Q: What does PET-OMAD-S (machine-learned potential) give for ordered PbS0.8Te0.2 [C2/m]?
A: The Voigt–Reuss–Hill shear modulus is 25.84 GPa, the polycrystalline Young's modulus (Hill) is 65.92 GPa, the Poisson's ratio (Voigt–Reuss–Hill average) is 0.276, the longitudinal sound velocity v_l (polycrystalline) is 3.252 km/s, the polycrystalline shear wave velocity is 1.809 km/s and the Θ_D (elastic) is 199.5 K.

Task: estimate the GGA-PBEsol result for Ag2HgSiSSe3 [Cm].
Answer: Voigt–Reuss–Hill shear modulus 14.25 GPa, polycrystalline Young's modulus (Hill) 39.03 GPa, Poisson's ratio (Voigt–Reuss–Hill average) 0.370, longitudinal sound velocity v_l (polycrystalline) 3.350 km/s and polycrystalline shear wave velocity 1.522 km/s

Task: estimate the MACE-MPA-0 (machine-learned potential) result for CuInSiS4 [I-4].
Answer: Voigt–Reuss–Hill shear modulus 20.36 GPa, polycrystalline Young's modulus (Hill) 52.54 GPa, elastic stiffness constant C11 63.65 GPa, elastic stiffness constant C12 23.65 GPa, elastic stiffness constant C13 36.59 GPa and elastic stiffness constant C33 55.50 GPa

Q: What does GFN1-xTB (tight binding) give for ordered Sn0.5Si0.25Ge0.25 [Imm2]?
A: The Voigt–Reuss–Hill shear modulus is 19.88 GPa, the polycrystalline Young's modulus (Hill) is 54.33 GPa, the highest Γ-point phonon frequency of the simulation cell is 377.9 1/cm, the E_mix (ref. SnGe and SnSi, both P-6m2) is -69.80 meV/atom, the Poisson's ratio (Voigt–Reuss–Hill average) is 0.367 and the theoretical Vickers hardness (H_v, empirical model) is 3.001 GPa.

Task: estimate the PET-OMat-S (machine-learned potential) result for CdVO3 [Cmcm].
Answer: Voigt–Reuss–Hill shear modulus 22.32 GPa, polycrystalline Young's modulus (Hill) 62.10 GPa, Poisson's ratio (Voigt–Reuss–Hill average) 0.391, longitudinal sound velocity v_l (polycrystalline) 5.491 km/s, polycrystalline shear wave velocity 2.320 km/s and Θ_D (elastic) 304.1 K

Task: estimate the SevenNet-l3i5 (machine-learned potential) result for W3Pt6Co2Cu [Cmmm].
Answer: Voigt–Reuss–Hill shear modulus 97.67 GPa, polycrystalline Young's modulus (Hill) 258.9 GPa, highest Γ-point phonon frequency of the simulation cell 205.1 1/cm, E_mix (ref. WPt2Cu and WPt2Co, both P4/mmm) 4.435 meV/atom, Poisson's ratio (Voigt–Reuss–Hill average) 0.326 and longitudinal sound velocity v_l (polycrystalline) 4.542 km/s

Task: estimate the MACE-MPA-0 (machine-learned potential) result for CaCe2ZrO6 [R-3].
Answer: Voigt–Reuss–Hill shear modulus 45.79 GPa, polycrystalline Young's modulus (Hill) 117.1 GPa, elastic stiffness constant C11 186.0 GPa, elastic stiffness constant C12 88.51 GPa, elastic stiffness constant C13 41.53 GPa and elastic stiffness constant C33 117.6 GPa

Task: estimate the SevenNet-l3i5 (machine-learned potential) result for La2Ag3Si [Pmm2].
Answer: Voigt–Reuss–Hill shear modulus 19.89 GPa, polycrystalline Young's modulus (Hill) 54.04 GPa, Poisson's ratio (Voigt–Reuss–Hill average) 0.358, longitudinal sound velocity v_l (polycrystalline) 3.558 km/s, polycrystalline shear wave velocity 1.671 km/s and Θ_D (elastic) 192.9 K